DFT results

Ir2RhCo4Ni (space group P4/mmm), neutral Rh-on-Ni antisite defect, periodic cell with 32 atoms
functional: PBEsol+DMFT
largest lasting moment of a d shell in the paramagnet: 0.497 μB
largest instantaneous moment of a d shell: 1.576 μB